{"compound": "solid Ir(hfac)(C2H4)2", "system": "molecular crystal, space group Pnma, 4 formula units per primitive cell, hypothetical packing copied from the Rh analogue", "method": "rev-vdW-DF2", "average Ir-O bond distance [Å]": 2.066, "average Ir-C bond distance [Å]": 2.124, "shortest intermolecular carbon–hydrogen contact distance [Å]": 2.76, "shortest intermolecular fluorine–hydrogen contact distance [Å]": 2.47, "shortest intermolecular H···H distance [Å]": 2.30, "shortest intermolecular Ir···Ir distance [Å]": 4.00}
{"compound": "polar orthorhombic (Pca21) HfO2", "system": "(111) film at -2% biaxial strain, uniform polarization reversal with the polar and spacer layers swapping roles", "method": "r2SCAN+rVV10", "remark": "this method missed its lab check; real films switch at far lower fields", "intrinsic coercive field for forward switching, from the steepest slope of the energy path [MV/cm]": 15.5, "intrinsic Ec from the steepest slope of the path (backward) [MV/cm]": 15.4}
{"compound": "adsorbed CHNH species on the N-terminated (10-11) facet of ε-phase TaN", "method": "r2SCAN+rVV10//rev-vdW-DF2", "remark": "the same calculation in rev-vdW-DF2 missed its lab check", "formation energy relative to CH4(g), NH3(g) and H2(g) [eV]": -0.62}
{"compound": "amorphous In-Zn oxide (In:Zn = 1:2)", "system": "O atom (bonded to 3 In; 1.83 Å from the defect) at interstitial H (charge +1; as a hydroxyl; nearest metals Zn at 2.5 Å, Zn at 2.5 Å, In at 2.7 Å, In at 2.9 Å and Zn at 3.1 Å)", "method": "DFT-r2SCAN", "remark": "not checked against measurements; a learned potential made the glass; includes a lasting rearrangement of the glass; without the cell's charged background, about 0.2 eV higher per unit of positive charge; with the core hole its sign may differ", "ΔEB(O 1s, initial state) with respect to the pristine-film O average [eV]": 0.35, "O 1s binding energy shift in the initial-state approximation, relative to the same atom without the defect [eV]": 0.18}
{"compound": "am-InGaZnO4", "system": "In atom (bonded to 6 O; 3.79 Å from the defect) at an O vacancy (charge 0; the missing O was bonded to 2 In and 2 Zn; nearest metals In at 1.4 Å, Zn at 1.8 Å, In at 2.4 Å, Zn at 2.8 Å and In at 3.8 Å)", "method": "DFT-r2SCAN", "remark": "such values missed their lab check, which had only other elements; a learned potential made the glass", "¹¹⁵In NQCC (C_Q) [MHz]": 230, "electric field gradient asymmetry parameter": 0.27}
{"compound": "gaseous SbHCl", "system": "name: chlorohydridoantimony", "method": "r2SCAN-D4//ωB97X-D3(BJ)", "remark": "not checked against measurements", "vertical IP [eV]": 8.61, "adiabatic IE [eV]": 8.57, "EA (vertical) [eV]": 1.40, "EA_ad [eV]": 1.54, "VDE (anion) [eV]": 1.59}
{"compound": "OH-terminated amorphous SiO2 (4.1 OH nm⁻²)", "system": "tetrakis(dimethylamido)hafnium adsorbed on a full inhibitor layer of acetic acid (bound by AcOH + OH* → C2H3O2* + H2O; 3.4 per nm²), less one molecule per cell,, 1.45 nm² slab cell, gas phase at 10 Pa", "method": "transition-state theory on optB88-vdW//r2SCAN+rVV10", "remark": "not checked against measurements; one patch of a glass that a learned potential made; the slab has a lower form; with estimated vibrations", "log10 of the equilibrium fractional coverage by the intact molecule at 250 °C, ignoring reactions": -8.0}
{"compound": "a-GaZnO (Ga:Zn = 1:2)", "system": "Zn atom (neighbours O at 1.88, 1.95, 2.03 and 2.07 Å; H at 1.92 Å; nearest metal Zn at 2.81 Å; 1.92 Å from the defect) at interstitial H (charge 0; as H on metal; nearest metals Zn at 1.7 Å, Zn at 1.9 Å, Zn at 2.9 Å, Zn at 3.0 Å and Ga at 3.1 Å)", "method": "DFT-r2SCAN", "remark": "a learned potential made the glass; this form is never the stable one in HSE06", "s-projected atomic spin population (PAW sphere) [electrons]": -0.007, "p spin population ρp inside the atom's PAW sphere [electrons]": 0.000, "d contribution to the atomic spin moment inside the PAW sphere [electrons]": 0.054}